Relaxed structures from a DFT study of a Ga vacancy near the interface of Al2SiO5 on GaN(0001)

They can include metastable forms and reference structures, such as a clean host or a free molecule. Learned potentials proposed many of the starting structures, and made any amorphous part.

A periodic cell (Al30Ga74H4N75O76Si15, charge +1, net moment 2 μB), relaxed in r2SCAN:
274
Lattice="11.4785 0 0 -0.4415 11.47 0 0.5053 -0.5656 23.5528" pbc="T T T"
N 3.593 0.924 0.021
N 7.244 8.609 0.034
N 1 10.137 0.032
N 0.474 1.665 0.055
N 2.701 3.963 0.079
N 8.081 5.554 0.072
N 10.288 7.847 0.054
N 9.388 10.875 0.071
Ga 8.464 0.725 0.49
Ga 5.389 1.494 0.487
Ga 7.577 3.733 0.536
Ga 3.642 7.535 0.522
Ga 5.854 9.836 0.546
Ga 10.692 3.005 0.638
Ga 4.512 4.516 0.568
Ga 1.42 5.294 0.614
Ga 9.885 6.005 0.594
Ga 6.704 6.83 0.609
Ga 0.589 8.334 0.644
Ga 2.822 10.556 0.576
Ga 2.249 2.191 0.677
Ga 8.945 9.083 0.707
Ga -0.324 11.38 0.709
N 8.478 0.688 2.477
N 5.402 1.445 2.473
N 7.607 3.739 2.505
N 4.516 4.498 2.549
N 3.621 7.564 2.53
N 5.854 9.886 2.516
N 2.762 10.621 2.546
N 2.299 2.191 2.607
N 10.697 2.98 2.588
N 1.431 5.294 2.57
N 9.837 6.04 2.558
N 6.732 6.812 2.576
N 0.567 8.335 2.581
N 8.957 9.103 2.628
N -0.337 11.379 2.63
Ga 5.843 3.226 3.14
Ga 4.953 6.291 3.136
Ga 6.722 0.19 3.158
Ga 3.651 0.926 3.185
Ga 0.535 1.701 3.24
Ga 8.919 2.467 3.162
Ga 2.751 3.996 3.172
Ga 11.15 4.766 3.202
Ga 8.06 5.522 3.154
Ga 1.884 7.061 3.211
Ga 10.281 7.817 3.217
Ga 7.165 8.604 3.177
Ga 4.087 9.348 3.152
Ga 1.011 10.116 3.225
Ga 9.359 10.9 3.213
N 6.727 0.187 5.128
N 8.932 2.465 5.126
N 5.846 3.231 5.106
N 2.744 3.991 5.138
N 8.063 5.518 5.117
N 4.957 6.293 5.128
N 7.165 8.608 5.134
N 4.082 9.359 5.124
N 3.639 0.935 5.153
N 0.547 1.696 5.192
N 11.153 4.759 5.155
N 1.87 7.059 5.163
N 10.275 7.83 5.172
N 0.998 10.12 5.181
N 9.374 10.894 5.164
Ga 7.607 3.736 5.748
Ga 4.518 4.511 5.712
Ga 6.726 6.804 5.692
Ga 3.649 7.571 5.737
Ga 11.582 -0.089 5.818
Ga 8.492 0.692 5.783
Ga 5.4 1.459 5.767
Ga 2.317 2.212 5.801
Ga 10.695 2.977 5.778
Ga 1.438 5.272 5.784
Ga 9.828 6.035 5.76
Ga 0.563 8.342 5.816
Ga 8.933 9.104 5.777
Ga 5.836 9.873 5.771
Ga 2.764 10.622 5.808
N 4.455 4.31 7.644
N 6.951 6.874 7.611
N 8.504 0.69 7.739
N 5.387 1.468 7.724
N 10.702 2.977 7.735
N 7.612 3.729 7.714
N 1.437 5.276 7.743
N 9.851 6.035 7.711
N 3.488 7.721 7.657
N 8.941 9.105 7.739
N 5.828 9.883 7.736
N 11.575 -0.096 7.789
N 2.307 2.207 7.781
N 0.568 8.359 7.779
N 2.752 10.625 7.783
Ga 6.728 0.207 8.345
Ga 8.091 5.498 8.317
Ga 3.645 0.933 8.412
Ga 0.522 1.694 8.394
Ga 8.949 2.468 8.376
Ga 5.863 3.239 8.388
Ga 2.718 4.008 8.424
Ga 11.157 4.751 8.363
Ga 1.861 7.038 8.419
Ga 10.27 7.824 8.357
Ga 7.161 8.634 8.373
Ga 9.36 10.878 8.424
Ga 4.093 9.365 8.452
Ga 0.994 10.141 8.471
N 8.077 5.542 10.233
N 6.712 0.225 10.268
N 8.947 2.493 10.338
N 5.815 3.264 10.321
N 11.171 4.755 10.315
N 1.888 7.054 10.342
N 10.295 7.812 10.293
N 7.14 8.579 10.299
N 3.638 0.917 10.383
N 0.498 1.692 10.358
N 2.735 4.004 10.379
N 4.068 9.306 10.391
N 9.309 10.861 10.403
N 0.976 10.174 10.485
N 4.928 6.259 10.701
Ga 5.403 1.454 10.949
Ga 2.277 2.194 10.897
Ga 7.6 3.792 10.871
Ga 9.838 6.041 10.865
Ga 6.761 6.792 10.882
Ga 0.559 8.332 10.949
Ga 5.841 9.889 10.917
Ga 8.44 0.715 10.972
Ga 10.698 3.005 10.989
Ga 1.428 5.301 10.995
Ga 8.914 9.027 11.009
Ga 11.484 -0.063 11.058
Ga 4.483 4.443 11.105
Ga 2.804 10.601 11.127
Ga 3.578 7.58 11.179
H 9.013 8.659 12.486
O 6.01 10.366 12.617
O 7.555 3.837 12.713
O 9.79 5.672 12.705
O 6.859 6.434 12.677
O 0.907 8.181 12.747
O 8.346 1.088 12.837
O 5.448 1.816 12.801
O 2.226 2.077 12.753
O 11.082 0.369 12.908
O 11.098 3.153 12.889
O 1.186 5.443 12.89
O 3.301 10.397 12.883
O 4.128 4.132 12.956
O 3.537 7.13 12.954
Al 7.106 2.258 13.421
Al 0.609 1.772 13.528
Al 11.128 4.824 13.512
Al 8.192 5.427 13.524
Al 3.855 2.218 13.626
Al 9.5 0.178 13.896
Al 2.153 6.619 13.855
O 8.134 10.088 14.019
Si 6.447 10.083 14.107
Si 0.533 8.81 14.185
Al 6.342 7.042 14.292
O 1.324 10.19 14.44
Si 2.867 10.764 14.382
Si 4.28 4.73 14.49
O 10.478 8.878 14.494
O 3.454 0.861 14.636
O 8.117 7.024 14.629
O 5.933 8.651 14.622
O 5.569 5.579 14.833
O 8.781 4.462 14.873
Al 8.823 8.628 14.868
O 7.098 2.409 15.087
O 2.958 5.493 15.137
O 1.142 7.532 15.087
O 6.47 -0.275 15.166
O 0.789 1.738 15.2
O 4.087 3.222 15.169
O 11.201 5.239 15.283
O 9.727 0.759 15.47
O 3.549 10.257 15.846
Si 9.768 4.749 16.046
O 8.606 9.226 16.435
Al 0.087 6.755 16.453
Al 1.063 0.83 16.582
Si 6.67 2.441 16.586
Al 5.609 -0.374 16.66
Al 3.629 2.404 16.798
O 5.306 1.522 16.859
O 10.108 3.368 16.878
O 0.752 10.582 16.875
Al 9.494 1.367 17.021
O 1.775 3.511 17.008
Al 2.776 5.047 17.012
O 9.689 6.114 16.96
O 6.608 3.9 17.221
O 2.689 0.976 17.308
O 1.456 6.189 17.435
O 11.143 8.155 17.407
Al 2.65 10.634 17.393
O 7.776 1.61 17.527
Al 11.714 3.241 17.735
O 3.886 6.614 17.702
O 6.703 6.793 17.726
O 4.014 3.894 17.777
Si 8.134 9.706 17.847
O 6.522 10.137 17.762
O 11.308 1.391 17.893
Si 0.38 9.429 17.974
O 9.361 -0.277 18.238
Al 8.422 6.742 18.234
O 2.015 9.061 18.196
O 4.201 10.808 18.218
Si 5.318 6.909 18.527
Al 2.409 7.338 18.457
Al 5.576 4.093 18.605
O 8.428 8.449 18.842
O 11.315 4.109 19.19
Al 5.434 10.073 19.224
O 11.236 10.195 19.216
Al 10.744 0.149 19.262
O 8.813 5.31 19.272
O 4.959 8.311 19.285
Al 7.542 1.723 19.385
O 9.164 2.542 19.446
O 6.207 2.819 19.639
O 5.392 5.595 19.555
Si 9.747 4.092 19.672
O 7.088 0.078 19.958
O 2.069 6.966 20.058
O 10.681 0.9 20.91
O 5.354 10.027 21.087
O 1.749 -0.371 21.293
O 7.665 1.962 21.345
O 1.419 2.564 21.295
O 10.105 3.815 21.299
O 2.333 4.723 21.299
O 9.393 7.299 21.29
O 6.361 7.496 21.341
O 8.049 9.863 21.339
O 4.614 2.605 21.412
O 0.238 8.646 21.444
O 2.935 9.046 21.356
Al 9.436 2.138 21.54
Si 6.244 2.929 21.509
Al 0.459 4.228 21.544
O 6.702 4.473 21.501
Al 5.678 5.873 21.499
O 0.281 6.019 21.464
Si 2.427 6.349 21.494
O 4.059 6.676 21.505
Al 4.613 8.434 21.515
Si 6.76 10.806 21.474
Al 7.938 8.143 21.678
Al 0.835 0.989 21.752
Al 3.053 3.2 21.782
Si 10.878 7.314 21.847
Si 1.524 9.592 21.805
H 4.049 0.361 22.553
H 8.549 5.001 22.604
H 9.899 10.234 22.604
N 7.184 -0.341 23.251
N 9.471 1.932 23.432
N 6.319 2.69 23.417
N 2.318 6.521 23.366
N 11.697 4.166 23.5
N 5.482 5.716 23.53
N 4.634 8.737 23.489

A periodic cell (Al30Ga74H4N75O76Si15, charge -1, net moment 2 μB), relaxed in r2SCAN:
274
Lattice="11.4785 0 0 -0.4415 11.47 0 0.5053 -0.5656 23.5528" pbc="T T T"
N 3.596 0.924 0.023
N 7.247 8.61 0.027
N 1.004 10.136 0.033
N 0.477 1.663 0.055
N 2.703 3.963 0.079
N 8.086 5.554 0.063
N 10.292 7.847 0.053
N 9.392 10.874 0.068
Ga 8.468 0.725 0.498
Ga 5.392 1.495 0.496
Ga 7.581 3.734 0.543
Ga 3.647 7.535 0.536
Ga 10.695 3.003 0.649
Ga 4.516 4.517 0.578
Ga 1.425 5.294 0.629
Ga 9.886 6.006 0.608
Ga 6.707 6.829 0.613
Ga 5.856 9.834 0.555
Ga 2.827 10.555 0.59
Ga 2.253 2.192 0.688
Ga 0.593 8.332 0.655
Ga 8.945 9.082 0.714
Ga -0.321 11.379 0.719
N 8.483 0.688 2.475
N 5.406 1.445 2.471
N 7.61 3.738 2.5
N 4.521 4.499 2.541
N 3.627 7.562 2.523
N 5.858 9.885 2.511
N 2.767 10.62 2.548
N 2.304 2.191 2.609
N 10.702 2.98 2.59
N 1.437 5.294 2.573
N 9.841 6.04 2.558
N 6.737 6.812 2.562
N 0.573 8.333 2.583
N 8.962 9.101 2.625
N -0.332 11.378 2.633
Ga 6.726 0.187 3.17
Ga 3.656 0.925 3.201
Ga 8.921 2.469 3.176
Ga 5.847 3.229 3.157
Ga 2.761 3.998 3.193
Ga 11.153 4.769 3.22
Ga 8.059 5.525 3.175
Ga 4.963 6.291 3.162
Ga 1.894 7.061 3.23
Ga 10.284 7.816 3.236
Ga 7.168 8.597 3.197
Ga 4.093 9.343 3.171
Ga 1.017 10.113 3.242
Ga 9.362 10.895 3.228
Ga 0.541 1.7 3.255
N 6.732 0.188 5.127
N 8.938 2.462 5.127
N 5.849 3.233 5.106
N 2.754 3.993 5.143
N 8.066 5.515 5.111
N 4.969 6.295 5.112
N 7.169 8.61 5.127
N 4.088 9.355 5.125
N 3.645 0.932 5.157
N 0.554 1.695 5.196
N 11.159 4.759 5.16
N 1.881 7.058 5.167
N 10.28 7.828 5.177
N 1.004 10.117 5.187
N 9.38 10.891 5.168
Ga 11.588 -0.093 5.836
Ga 8.496 0.69 5.796
Ga 5.407 1.464 5.784
Ga 2.328 2.216 5.819
Ga 10.7 2.978 5.792
Ga 7.611 3.744 5.764
Ga 4.532 4.531 5.752
Ga 1.446 5.272 5.802
Ga 9.82 6.033 5.787
Ga 6.735 6.808 5.792
Ga 3.673 7.558 5.773
Ga 0.571 8.334 5.838
Ga 8.928 9.096 5.805
Ga 5.845 9.865 5.789
Ga 2.775 10.614 5.828
N 6.84 6.84 7.645
N 8.511 0.692 7.743
N 5.4 1.464 7.729
N 10.709 2.973 7.741
N 7.619 3.731 7.713
N 4.46 4.32 7.655
N 9.858 6.024 7.722
N 3.507 7.703 7.67
N 8.951 9.115 7.749
N 5.842 9.876 7.739
N 11.584 -0.096 7.797
N 2.309 2.203 7.786
N 1.444 5.27 7.75
N 0.575 8.351 7.79
N 2.764 10.621 7.791
Ga 6.732 0.192 8.348
Ga 8.025 5.559 8.294
Ga 3.655 0.931 8.413
Ga 0.531 1.692 8.4
Ga 8.945 2.479 8.375
Ga 5.861 3.261 8.385
Ga 2.744 4.016 8.428
Ga 11.158 4.758 8.367
Ga 1.893 7.033 8.432
Ga 10.265 7.818 8.358
Ga 7.15 8.541 8.35
Ga 9.36 10.868 8.427
Ga 4.111 9.332 8.456
Ga 1.005 10.131 8.474
N 8.07 5.54 10.226
N 6.713 0.219 10.273
N 8.948 2.489 10.339
N 5.815 3.251 10.32
N 11.169 4.752 10.322
N 10.296 7.808 10.297
N 7.145 8.562 10.299
N 3.639 0.912 10.383
N 0.499 1.685 10.366
N 2.726 3.989 10.381
N 1.883 7.054 10.355
N 4.071 9.299 10.396
N 9.309 10.856 10.406
N 4.892 6.244 10.518
N 0.98 10.167 10.492
Ga 9.815 6.036 10.846
Ga 6.661 6.752 10.824
Ga 5.405 1.459 10.942
Ga 2.284 2.193 10.894
Ga 7.593 3.801 10.851
Ga 5.853 9.867 10.9
Ga 11.483 -0.074 11.049
Ga 8.44 0.712 10.96
Ga 10.697 3.003 10.978
Ga 4.496 4.514 11.04
Ga 1.435 5.298 10.98
Ga 0.564 8.32 10.95
Ga 8.898 9.006 11.002
Ga 3.647 7.507 11.146
Ga 2.819 10.587 11.114
H 9.067 8.703 12.492
O 5.998 10.35 12.612
O 7.567 3.835 12.703
O 9.798 5.677 12.704
O 6.893 6.446 12.655
O 8.342 1.086 12.836
O 5.448 1.812 12.808
O 2.225 2.065 12.759
O 0.887 8.194 12.768
O 11.08 0.365 12.911
O 11.098 3.154 12.894
O 4.118 4.133 12.941
O 1.192 5.455 12.888
O 3.296 10.482 12.89
O 3.528 7.173 12.968
Al 7.105 2.267 13.406
Al 0.606 1.77 13.517
Al 11.139 4.832 13.489
Al 8.19 5.442 13.491
Al 3.859 2.25 13.61
Al 2.141 6.66 13.832
Al 9.496 0.178 13.883
O 8.124 10.096 14.025
Si 6.437 10.08 14.099
Al 6.347 7.05 14.242
Si 0.528 8.836 14.199
Si 2.863 10.813 14.387
Si 4.268 4.76 14.455
O 10.481 8.921 14.54
O 1.328 10.215 14.453
O 8.121 7.038 14.635
O 5.938 8.65 14.634
O 3.453 0.912 14.68
O 5.554 5.606 14.818
O 8.735 4.485 14.877
Al 8.816 8.637 14.861
O 7.103 2.398 15.082
O 2.943 5.507 15.126
O 1.132 7.551 15.103
O 6.46 -0.28 15.166
O 0.769 1.721 15.195
O 4.096 3.253 15.164
O 11.183 5.244 15.273
O 9.716 0.746 15.468
O 3.541 10.282 15.852
Si 9.746 4.758 16.025
Al 0.081 6.755 16.446
O 8.606 9.224 16.44
Al 1.049 0.813 16.573
Si 6.658 2.439 16.573
Al 5.597 -0.375 16.652
Al 3.615 2.39 16.748
O 10.088 3.362 16.846
O 5.297 1.516 16.852
O 0.742 10.568 16.884
Al 9.48 1.383 17.002
O 1.761 3.508 16.96
Al 2.769 5.037 16.972
O 9.686 6.109 16.963
O 6.585 3.894 17.217
O 2.669 0.973 17.316
O 1.453 6.178 17.427
O 11.143 8.135 17.443
Al 2.642 10.635 17.399
O 7.765 1.613 17.524
Al 11.702 3.239 17.685
O 3.884 6.611 17.698
O 6.703 6.785 17.74
O 3.986 3.874 17.77
Si 8.13 9.704 17.847
O 6.517 10.134 17.767
O 11.295 1.39 17.878
Si 0.376 9.42 17.989
O 9.349 -0.277 18.245
Al 8.424 6.74 18.231
O 2.014 9.055 18.204
O 4.195 10.806 18.224
Si 5.313 6.899 18.528
Al 2.402 7.323 18.45
Al 5.546 4.077 18.597
O 8.424 8.448 18.844
O 11.309 4.108 19.139
Al 5.43 10.067 19.222
O 11.232 10.202 19.221
Al 10.738 0.157 19.251
O 8.818 5.31 19.276
O 4.957 8.305 19.284
Al 7.54 1.727 19.38
O 9.165 2.542 19.432
O 6.202 2.816 19.637
O 5.375 5.581 19.552
Si 9.758 4.088 19.653
O 7.082 0.085 19.964
O 2.068 6.958 20.057
O 10.684 0.903 20.904
O 5.355 10.022 21.083
O 1.751 -0.373 21.294
O 7.674 1.974 21.337
O 1.42 2.564 21.299
O 10.127 3.807 21.28
O 2.333 4.723 21.304
O 9.397 7.306 21.287
O 6.364 7.492 21.333
O 8.047 9.862 21.331
O 4.614 2.609 21.409
O 0.244 8.642 21.443
O 2.936 9.046 21.351
Al 9.442 2.139 21.54
Si 6.247 2.931 21.511
O 6.707 4.474 21.492
Al 5.679 5.871 21.503
O 0.274 6.014 21.459
Si 2.432 6.35 21.496
O 4.061 6.677 21.497
Al 4.615 8.433 21.521
Si 6.759 10.806 21.475
Al 0.465 4.229 21.572
Al 7.939 8.143 21.679
Al 0.836 0.988 21.755
Al 3.054 3.201 21.789
Si 1.528 9.59 21.811
Si 10.88 7.312 21.851
H 4.051 0.359 22.555
H 8.556 5.001 22.596
H 9.903 10.234 22.602
N 7.187 -0.338 23.246
N 9.477 1.932 23.428
N 6.322 2.691 23.409
N 2.321 6.521 23.363
N 11.7 4.166 23.507
N 5.483 5.716 23.518
N 4.637 8.737 23.484

A periodic cell (Al30Ga74H4N75O76Si15, charge +3), relaxed in r2SCAN:
274
Lattice="11.4785 0 0 -0.4415 11.47 0 0.5053 -0.5656 23.5528" pbc="T T T"
N 3.607 0.926 0.042
N 0.49 1.669 0.1
N 2.714 3.964 0.095
N 8.102 5.547 0.086
N 10.302 7.84 0.077
N 7.259 8.611 0.063
N 1.004 10.129 0.071
N 9.4 10.872 0.102
Ga 8.476 0.709 0.538
Ga 5.404 1.496 0.495
Ga 3.645 7.531 0.539
Ga 7.592 3.743 0.59
Ga 4.532 4.503 0.561
Ga 1.432 5.298 0.633
Ga 9.895 6.009 0.631
Ga 6.723 6.827 0.624
Ga 5.867 9.832 0.577
Ga 2.827 10.558 0.609
Ga 2.27 2.195 0.706
Ga 10.728 3.007 0.708
Ga 0.601 8.326 0.677
Ga 8.964 9.077 0.738
Ga -0.311 11.379 0.746
N 8.493 0.689 2.517
N 5.417 1.445 2.485
N 4.528 4.477 2.536
N 3.633 7.564 2.542
N 5.871 9.888 2.546
N 2.314 2.188 2.635
N 10.715 2.987 2.648
N 7.617 3.746 2.554
N 1.442 5.298 2.598
N 9.844 6.04 2.602
N 6.751 6.814 2.59
N 0.584 8.327 2.622
N 2.775 10.618 2.579
N 8.976 9.099 2.664
N -0.326 11.377 2.67
Ga 4.963 6.269 3.106
Ga 6.733 0.196 3.182
Ga 3.668 0.925 3.208
Ga 8.93 2.47 3.201
Ga 5.847 3.223 3.172
Ga 2.767 3.995 3.193
Ga 11.165 4.777 3.248
Ga 8.064 5.532 3.197
Ga 1.91 7.059 3.245
Ga 7.181 8.602 3.197
Ga 4.104 9.344 3.167
Ga 9.371 10.898 3.25
Ga 0.554 1.698 3.275
Ga 10.3 7.816 3.257
Ga 1.024 10.111 3.256
N 5.849 3.223 5.135
N 4.961 6.254 5.06
N 6.743 0.196 5.155
N 3.653 0.924 5.185
N 0.553 1.693 5.228
N 8.939 2.475 5.173
N 2.748 3.987 5.159
N 11.159 4.78 5.209
N 8.045 5.545 5.191
N 1.928 7.064 5.226
N 10.305 7.829 5.224
N 7.18 8.606 5.172
N 4.11 9.353 5.155
N 1.011 10.11 5.22
N 9.379 10.891 5.209
Ga 6.67 6.82 5.671
Ga 3.733 7.55 5.712
Ga 11.595 -0.094 5.841
Ga 8.499 0.698 5.817
Ga 5.411 1.457 5.8
Ga 2.33 2.209 5.818
Ga 10.709 2.986 5.802
Ga 7.598 3.741 5.776
Ga 4.519 4.503 5.77
Ga 1.461 5.272 5.815
Ga 9.82 6.045 5.808
Ga 8.952 9.096 5.804
Ga 5.861 9.89 5.781
Ga 2.781 10.608 5.819
Ga 0.603 8.328 5.859
N 4.497 4.503 7.686
N 6.359 6.84 7.684
N 4.035 7.412 7.722
N 11.584 -0.118 7.819
N 8.509 0.698 7.792
N 5.398 1.456 7.771
N 2.316 2.19 7.801
N 10.713 2.996 7.767
N 7.584 3.751 7.752
N 1.457 5.292 7.784
N 9.756 6.051 7.773
N 0.675 8.294 7.842
N 8.941 9.062 7.784
N 5.865 9.909 7.761
N 2.786 10.551 7.811
N 5.09 6.653 8.242
Ga 5.782 3.288 8.349
Ga 7.948 5.545 8.329
Ga 6.735 0.225 8.404
Ga 3.646 0.908 8.403
Ga 0.531 1.693 8.401
Ga 8.951 2.497 8.377
Ga 2.797 4.015 8.385
Ga 11.15 4.781 8.379
Ga 10.318 7.807 8.396
Ga 7.153 8.648 8.392
Ga 9.365 10.87 8.445
Ga 2.048 7.002 8.455
Ga 4.162 9.351 8.453
Ga 1.003 10.113 8.487
N 5.785 3.267 10.319
N 11.182 4.79 10.347
N 8.016 5.56 10.269
N 10.322 7.81 10.348
N 7.132 8.561 10.318
N 6.707 0.203 10.382
N 3.617 0.899 10.386
N 0.492 1.7 10.372
N 8.957 2.51 10.354
N 2.755 4.012 10.365
N 2.026 7.06 10.416
N 4.107 9.281 10.391
N 9.307 10.864 10.436
N 0.948 10.154 10.501
Ga 7.572 3.761 10.804
Ga 5.361 1.466 10.937
Ga 2.274 2.207 10.885
Ga 9.816 6.041 10.873
Ga 8.463 0.739 10.986
Ga 10.715 3.028 11
Ga 1.468 5.296 10.996
O 4.969 6.256 10.976
Ga 6.761 6.812 10.976
Ga 0.611 8.306 10.974
Ga 8.927 9.032 11.03
Ga 5.851 9.879 10.989
Ga 11.48 -0.043 11.091
Ga 4.477 4.446 11.103
Ga 2.772 10.58 11.075
Ga 3.679 7.617 11.289
H 8.902 8.691 12.519
O 2.18 2.106 12.745
O 7.44 3.799 12.674
O 9.714 5.627 12.724
O 8.245 1.126 12.846
O 5.361 1.736 12.824
O 6.991 6.594 12.836
O 0.936 8.028 12.788
O 5.829 9.743 12.807
O 3.106 10.172 12.807
O 11.001 0.504 12.927
O 11.095 3.235 12.907
O 4.09 4.133 12.925
O 1.3 5.481 12.911
O 3.852 7.283 13.233
Al 6.98 2.241 13.412
Al 8.065 5.278 13.403
Al 11.19 4.919 13.475
Al 0.591 1.847 13.559
Al 3.76 2.072 13.652
Al 2.216 6.707 13.93
Al 5.667 7.114 13.944
Al 9.472 0.41 13.96
O 8.166 10.298 14.03
Si 0.359 8.689 14.169
Si 6.529 9.973 14.21
O 0.952 10.184 14.218
Si 2.594 10.575 14.278
O 10.282 8.439 14.441
O 3.284 0.665 14.532
Si 4.214 4.647 14.467
O 5.49 5.568 14.748
O 6.779 8.386 14.751
O 8.448 4.995 15.042
Al 8.696 8.865 14.958
O 7.098 2.483 15.07
O 4.015 3.138 15.123
O 2.95 5.485 15.139
O 1.121 7.56 15.139
O 0.739 1.819 15.244
O 11.108 5.304 15.226
O 5.929 10.962 15.289
O 9.613 0.898 15.572
O 3.187 9.857 15.599
Si 9.679 4.901 16.018
Al 1.081 0.785 16.545
Al 0.082 6.814 16.542
O 8.808 9.404 16.531
Si 6.638 2.533 16.567
O 10.045 3.445 16.682
O 0.69 10.543 16.747
O 5.274 1.641 16.811
Al 3.563 2.45 16.837
Al 6.162 -0.055 16.957
O 1.89 3.517 16.963
Al 2.84 5.102 17.04
O 9.731 6.225 16.997
O 2.737 0.907 17.217
Al 9.46 1.49 17.171
Al 2.829 10.577 17.173
O 6.744 3.932 17.287
O 1.496 6.208 17.428
O 7.561 1.383 17.452
Al 0.249 3.262 17.472
O 11.245 8.181 17.564
O 4.099 3.939 17.744
O 3.919 6.631 17.681
O 11.361 1.449 17.829
O 6.766 6.838 17.795
O 6.712 10.133 17.932
Si 0.484 9.515 17.981
Si 8.321 9.745 17.997
O 4.389 10.809 18.025
O 2.125 9.15 18.172
Al 8.477 6.738 18.331
O 9.422 -0.198 18.378
Al 2.436 7.397 18.45
Si 5.344 6.914 18.534
Al 5.632 4.116 18.633
O 11.314 4.121 18.922
O 8.591 8.435 18.896
O 9.182 2.498 19.007
Al 5.434 10.018 19.231
O 11.39 10.342 19.211
Al 10.869 0.271 19.272
O 8.83 5.242 19.25
O 4.932 8.308 19.267
Al 7.581 1.727 19.423
Si 9.807 4.011 19.495
O 6.246 2.826 19.645
O 5.4 5.61 19.565
O 2.087 6.976 20.043
O 7.055 0.148 20.052
O 10.727 0.952 20.94
O 10.2 3.693 21.113
O 5.346 10.011 21.081
O 7.832 2.117 21.266
O 1.463 2.571 21.322
O 2.341 4.737 21.311
O 9.388 7.273 21.322
O 8.038 9.847 21.331
O 1.783 -0.368 21.358
O 4.668 2.69 21.419
O 6.36 7.516 21.355
O 2.929 9.021 21.396
Si 6.309 2.982 21.506
O 6.749 4.525 21.501
Al 5.686 5.891 21.523
O 0.28 6.008 21.462
Si 2.433 6.367 21.49
O 4.066 6.682 21.52
O 0.23 8.649 21.465
Si 6.753 10.785 21.498
Al 0.492 4.224 21.585
Al 4.61 8.437 21.572
Al 9.533 2.128 21.695
Al 7.945 8.135 21.714
Al 0.885 1.003 21.798
Al 3.089 3.226 21.795
Si 1.523 9.585 21.844
Si 10.881 7.304 21.864
H 4.049 0.351 22.574
H 8.555 4.995 22.617
H 9.916 10.231 22.635
N 7.2 -0.339 23.262
N 6.369 2.683 23.396
N 2.324 6.521 23.38
N 9.498 1.932 23.529
N 11.694 4.161 23.518
N 5.496 5.716 23.546
N 4.646 8.742 23.521
